Task: estimate the optB88-vdW result for Rh2AgIn (P4/mmm).
Answer: density of states N(E) averaged over approximately E_F ± 0.2 eV 1.102 states/eV per atom and Fermi-surface average of v_F 3.080 10⁵ m/s

Task: estimate the HSE06 result for RuNi2AgAl4 (P4/mmm).
Answer: density of states N(E) averaged over approximately E_F ± 0.2 eV 0.372 states/eV per atom

Q: What does optB88-vdW give for CuRh3 (I4/mmm) (on the lattice of IrRh3)?
A: The density of states N(E) averaged over approximately E_F ± 0.2 eV is 1.307 states/eV per atom and the Fermi-surface average of v_F is 2.919 10⁵ m/s.

Q: What does MS2 give for In4NAs3 (Amm2) (-2.25% biaxial strain in the (001) plane, other dimensions held)?
A: The density of states N(E) averaged over approximately E_F ± 0.2 eV is 0.139 states/eV per atom.

Q: What does LDA give for ZrAgZn (P-6m2)?
A: The density of states N(E) averaged over approximately E_F ± 0.2 eV is 0.498 states/eV per atom and the Fermi-surface average of v_F is 4.558 10⁵ m/s.

Task: estimate the r2SCAN result for Ti3W5 (Pmm2).
Answer: density of states N(E) averaged over approximately E_F ± 0.2 eV 1.040 states/eV per atom

Task: estimate the GFN1-xTB (tight binding) result for TiZr2S2Se4 (C2/m) (+2.25% biaxial strain in the (010) plane) (remark: doubtful: it relaxed to a cell whose proportions differ from the given one's by over 8%).
Answer: density of states N(E) averaged over approximately E_F ± 0.2 eV 1.090 states/eV per atom and average in-plane normal stress (+ tensile, − compressive) 1.674 GPa

Q: What does LDA give for Ti2Ni (I4/mmm) (+2.4% biaxial strain in the (001) plane, other dimensions held)?
A: The density of states N(E) averaged over approximately E_F ± 0.2 eV is 0.751 states/eV per atom, the Fermi-surface average of v_F is 3.458 10⁵ m/s, the energy relative to the unstrained structure is 17.46 meV per atom and the average in-plane normal stress (+ tensile, − compressive) is 8.106 GPa.

Task: estimate the AM05 result for VRh (Pm-3m) (on the lattice of VCo).
Answer: density of states N(E) averaged over approximately E_F ± 0.2 eV 1.588 states/eV per atom, Fermi-surface average of v_F 3.296 10⁵ m/s, spin polarisation near the Fermi level 19.43 % and largest atomic spin magnetic moment 0.842 μB

Task: estimate the SOGGA result for CuTl3Sb2Te2 (P-4m2).
Answer: density of states N(E) averaged over approximately E_F ± 0.2 eV 0.148 states/eV per atom

Task: estimate the WC result for Co2AlGe2 (P-3m1) (-2% biaxial strain in the (0001) plane).
Answer: density of states N(E) averaged over approximately E_F ± 0.2 eV 0.355 states/eV per atom

Task: estimate the r2SCAN result for NaPrSe2 (R-3m).
Answer: density of states N(E) averaged over approximately E_F ± 0.2 eV 0.802 states/eV per atom, Fermi-surface average of v_F 0.442 10⁵ m/s, spin polarisation near the Fermi level 100 % and largest atomic spin magnetic moment 2.031 μB

Q: What does BEEF-vdW give for SrMg4Sc (F-43m) (+2.4% uniaxial strain along [110], other dimensions held)?
A: The density of states N(E) averaged over approximately E_F ± 0.2 eV is 0.887 states/eV per atom, the energy relative to the unstrained structure is 3.009 meV per atom and the axial stress under uniaxial loading (tensile positive) is 1.422 GPa.

Q: What does r2SCAN give for MnNi7 (Fm-3m)?
A: The density of states N(E) averaged over approximately E_F ± 0.2 eV is 0.905 states/eV per atom, the spin polarisation near the Fermi level is -68.42 % and the largest atomic spin magnetic moment is 3.581 μB.

Q: What does MS1 give for La3PAs2 (Immm)?
A: The density of states N(E) averaged over approximately E_F ± 0.2 eV is 0.043 states/eV per atom.

Task: estimate the PBEsol+SOC result for SrCoSi6 (P4/mmm).
Answer: density of states N(E) averaged over approximately E_F ± 0.2 eV 0.276 states/eV per atom

Q: What does revTPSS give for Cd3SeC3 (P-6m2)?
A: The density of states N(E) averaged over approximately E_F ± 0.2 eV is 0.317 states/eV per atom.

Task: estimate the LDA result for Sc3Pd2Ni (P4/mmm) (-2% uniaxial strain along [110]).
Answer: density of states N(E) averaged over approximately E_F ± 0.2 eV 0.638 states/eV per atom and axial stress under uniaxial loading (tensile positive) -2.555 GPa

Q: What does rev-vdW-DF2 give for Ge5C3 (R3m)?
A: The density of states N(E) averaged over approximately E_F ± 0.2 eV is 0.187 states/eV per atom.

Q: What does AM05 give for MoPt3 (Pmmn)?
A: The density of states N(E) averaged over approximately E_F ± 0.2 eV is 0.722 states/eV per atom.

Task: estimate the PBEsol result for ZrWV2 (Fm-3m).
Answer: density of states N(E) averaged over approximately E_F ± 0.2 eV 1.636 states/eV per atom, Fermi-surface average of v_F 3.890 10⁵ m/s, Hill-averaged shear modulus G_H 36.18 GPa, modulus of elasticity (Hill average) 102.0 GPa, c11 276.5 GPa and c12 142.0 GPa

Task: estimate the r2SCAN result for cobalt disilicide (CoSi2) (I4/mcm).
Answer: density of states N(E) averaged over approximately E_F ± 0.2 eV 0.327 states/eV per atom

Task: estimate the r2SCAN result for SrPt5 (P6/mmm).
Answer: density of states N(E) averaged over approximately E_F ± 0.2 eV 0.569 states/eV per atom, direction-averaged ω_p 4.883 eV, ħω_p,c 5.525 eV, directionally averaged resistivity–mean free path product 12.43 10⁻¹⁶ Ω m², ρ_0λ within the basal plane 15.13 10⁻¹⁶ Ω m² and bulk resistivity × MFP, c direction 9.164 10⁻¹⁶ Ω m²

Q: What does r²SCAN+SOC give for BaRh3Ga2 (P6/mmm)?
A: The density of states N(E) averaged over approximately E_F ± 0.2 eV is 0.402 states/eV per atom.

Task: estimate the vdW-DF-cx result for ZrNb2Si2 (P4/mbm).
Answer: density of states N(E) averaged over approximately E_F ± 0.2 eV 0.273 states/eV per atom

Q: What does LAK give for RhIr4Al5 (P4/mmm)?
A: The density of states N(E) averaged over approximately E_F ± 0.2 eV is 0.203 states/eV per atom.

Q: What does LDA give for TiIrHgAl (F-43m)?
A: The density of states N(E) averaged over approximately E_F ± 0.2 eV is 0.545 states/eV per atom and the Fermi-surface average of v_F is 2.528 10⁵ m/s.

Q: What does r2SCAN give for LaRh2NiB (P4/mmm) (on the lattice of ScRh2NiB)?
A: The density of states N(E) averaged over approximately E_F ± 0.2 eV is 0.137 states/eV per atom, the largest atomic spin magnetic moment is 0.000 μB, the direction-averaged ω_p is 3.305 eV, the basal-plane Drude plasma energy ħω_p is 3.612 eV, the ħω_p,c is 2.584 eV and the directionally averaged resistivity–mean free path product is 32.86 10⁻¹⁶ Ω m².

Task: estimate the optB88-vdW result for ordered Zr0.5Ti0.5Te2 (P2/m) (-2% uniaxial strain along [001]) (remark: doubtful).
Answer: density of states N(E) averaged over approximately E_F ± 0.2 eV 0.378 states/eV per atom

Q: What does HSE06 give for AgAuCuSbTe4 (P222) (on the lattice of AgAuCuVTe4)?
A: The density of states N(E) averaged over approximately E_F ± 0.2 eV is 0.741 states/eV per atom.

Q: What does PBEsol+SOC give for L12 Pt3Sn (Pm-3m) (+2% biaxial strain in the (001) plane, other dimensions held)?
A: The density of states N(E) averaged over approximately E_F ± 0.2 eV is 0.341 states/eV per atom and the Fermi-surface average of v_F is 2.408 10⁵ m/s.

Task: estimate the BLYP result for Heusler TaRu2Al (Fm-3m).
Answer: density of states N(E) averaged over approximately E_F ± 0.2 eV 0.031 states/eV per atom